{"compound": "tetragonal Y3Ag2Ga", "space_group": "P4/mmm", "method": "r2SCAN", "distance between the nearest yttrium and gallium atoms [Å]": 3.10, "distance between the nearest yttrium and silver atoms [Å]": 3.13}
{"compound": "Li3V(PO4)2", "space_group": "P-1", "method": "r2SCAN+U", "distance between the nearest phosphorus and oxygen atoms [Å]": 1.50, "distance between the nearest lithium and oxygen atoms [Å]": 1.90, "distance between the nearest vanadium and oxygen atoms [Å]": 1.97}